First-principles data

the gas-phase dissociative ionization e⁻ + SiMe2(OEt)2 → SiMe2(OEt) + OEt⁺ (rearranged) + 2 e⁻ was studied in CCSD(T)//ωB97X-D3(BJ) (remark: not checked against measurements), where its thermochemical threshold at 0 K equals 11.58 eV.
Within ωB97M-V//ωB97X-D3(BJ), the gas-phase dissociative electron attachment e⁻ + Sc(NEtMe)2(OH) → Sc(NEtMe)(OH)⁻ (rearranged) + NEtMe (remark: not checked against measurements) is found to have a thermochemical threshold at 0 K of 3.07 eV.